Computed values

cesium copper chloride (CsCuCl3) in P2_1/c; r²SCAN+rVV10; formation energy: -1.4 eV per atom
beryllium chromium sulfide (BeCr2S4) in Imma; DFT (r2SCAN); formation energy: -1.1 eV per atom
SbCl5·H2O in P1; r²SCAN+D4; formation energy: -0.8 eV per atom
Cs4VSiP4 in P4_2/m; DFT (r2SCAN); formation energy: -0.6 eV per atom
Li7Pb2 in P-3m1; DFT-PBE; formation energy: -0.3 eV per atom
Cd3PI3 in Pm; DFT (r2SCAN); formation energy: -0.5 eV per atom
Mn2Fe2AuZn in P4/nmm; DFT (r2SCAN); formation energy: -0.1 eV per atom
lithium barium magnesium germanide (Li2BaMg2Ge2) in R-3m; DFT-PBE; formation energy: -0.4 eV per atom
Pd2ZrGa intermetallic in Fm-3m; DFT (r2SCAN); formation energy: -0.7 eV per atom
PdPtBe2 intermetallic in I4/mmm; DFT-PBEsol; formation energy: -0.7 eV per atom
LiLu4RhSi4 in P21/m; DFT-PBE; formation energy: -0.8 eV per atom
lithium nickel vanadium fluoride (LiNiVF7) in C2; PBE+U; formation energy: -2.9 eV per atom
manganese titanium oxide (Mn2TiO4) in I-42d; r²SCAN+U; formation energy: -2.5 eV per atom; vs measured: Mn2TiO4 (tetragonal, P4122): formation enthalpy = -1750 kJ/mol, or -2.5911 eV/atom (298 K)
rubidium gadolinium oxide (Rb3GdO3) in P2_13; DFT (r2SCAN); formation energy: -1.9 eV per atom
(ClO2)RuF6 in P2/c; r²SCAN+rVV10; formation energy: -1.3 eV per atom
Tl2O in R-3m; r²SCAN+rVV10; formation energy: -0.7 eV per atom; vs measured: Tl2O (anti-CdCl2 type, R-3m): formation enthalpy = -0.618 eV/atom
cesium magnesium antimonide (CsMgSb) in P4/nmm; DFT (r2SCAN); formation energy: -0.7 eV per atom
SnBiAsTe in P2_1/m; rev-vdW-DF2; formation energy: -0.1 eV per atom
barium strontium sulfide (BaSr2S4) in Immm; DFT (r2SCAN); formation energy: -2.0 eV per atom
C15 YFe2 in Fd-3m; DFT-PBE; formation energy: -0.1 eV per atom
costibite CoSbS; DFT-PBE; formation energy: -0.4 eV per atom
SrPdZn intermetallic in Pnma; DFT (r2SCAN); formation energy: -0.6 eV per atom
Ar2LaInF6 in Fm-3m; hybrid DFT (HSE06); formation energy: -2.7 eV per atom
Sr5Mn2O9 in Cm; r²SCAN+U; formation energy: -2.7 eV per atom
cesium potassium arsenide (CsK2As) in Fm-3m; r²SCAN+rVV10; formation energy: -0.5 eV per atom
barium carbide (BaC2) in R-3m, no spin; hybrid DFT (HSE06); formation energy: 0.0 eV per atom; vs measured: BaC2 (I4/mmm): formation enthalpy = -18 kcal/mol (298 K)
thallium nickel selenide (TlNi2Se2) in I4/mmm, no spin; DFT (r2SCAN); formation energy: -0.3 eV per atom
magnesium zinc aluminum nitride (MgZn2AlN3) in P2/m; DFT (r2SCAN); formation energy: -0.7 eV per atom
Ti2AlB6 in R-3m; DFT-PBE; formation energy: -0.7 eV per atom
calcium iron vanadium oxide (CaFeVO5) in Pbam; DFT (r2SCAN); formation energy: -2.5 eV per atom
barium aluminum ruthenium oxide (Ba2AlRuO6) in P4/mmm; DFT (r2SCAN); formation energy: -2.5 eV per atom
lithium thallium ruthenium oxide (Li4TlRuO6) in C2; DFT (r2SCAN); formation energy: -1.6 eV per atom